crystal	space group	theory	remark	mixing enthalpy with respect to I4/mcm BaZrO$_3$ and I4/mcm BaSnO$_3$ [meV/atom]
Ba2ZrSnO6	Fm-3m	rigid-ion Morse (force field)	doubtful	-0.746